Task: estimate the r2SCAN+rVV10 result for LaNbS₄ [P2₁/c, #14].
Answer: ρ_calc 4.22 g/cm^3, E_compound − E_competing phases 50 meV per atom and E_coh 5.54 eV/atom

Task: estimate the HSE result for Sr2MnRuO6 [P2/c] (remark: the magnetic order is undecided).
Answer: max. atomic moment 2.98 μB, net magnetization 0.10 T and lowest energy among non-FM spin configurations, referenced to FM -65 meV per magnetic atom

Task: estimate the r²SCAN result for the (110) surface plane of NaCaMgAlSi₄O₁₂ [C2, #5] (remark: may be polar).
Answer: surface energy per unit area 1.25 J/m^2

Task: estimate the r²SCAN result for Y6Fe2Ga [Immm].
Answer: E_form -0.12 eV/atom